Task: estimate the DFT-PBE result for double perovskite Lu2NiMnO6.
Answer: atomic volume 10.7 Å3/atom

Task: estimate the r2SCAN+rVV10 result for hexagonal Mn(OH)Br (space group P6_3mc).
Answer: maximum on-site magnetic moment 4.20 μB, magnetization 0.00 T and magnetic energy difference ΔE = E_other − E_FM (lowest-energy other order) -13 meV per magnetic atom

Task: estimate the DFT-r2SCAN result for orthorhombic CsCuS2 (space group Cmcm) (treated as non-magnetic).
Answer: heat of formation -0.70 eV per atom

Task: estimate the DFT-r2SCAN result for Li3PdH7 (space group Cm).
Answer: atomic volume 9.6 Å3/atom

Task: estimate the DFT-r2SCAN result for tetragonal MnCuZn2Sb2 (space group P-4m2).
Answer: heat of formation -0.06 eV per atom

Q: What does r2SCAN+rVV10 give for triclinic Ac6NiI10 (space group P-1)?
A: The heat of formation is -1.45 eV per atom.

Q: What does DFT-HSE06 give for tetragonal LaCuOTe (space group P4/nmm)?
A: The heat of formation is -2.08 eV per atom.

Task: estimate the DFT-HSE06 result for rhombohedral AgF3 (space group R-3c).
Answer: net magnetic moment μ 0.00 Bohr magnetons per atom

Q: What does DFT-r2SCAN give for SrNi5 (space group P6/mmm)?
A: The heat of formation is 0.02 eV per atom.

Q: What does DFT-r2SCAN give for monoclinic Hf2TeO6 (space group P2_1/c)?
A: The atomic volume is 12.5 Å3/atom.

Q: What does DFT-PBE give for orthorhombic TaOsP (space group Pnma)?
A: The atomic volume is 14.4 Å3/atom.

Task: estimate the DFT-r2SCAN result for LiCa2Ge2 (space group P4/mbm).
Answer: atomic volume 24.2 Å3/atom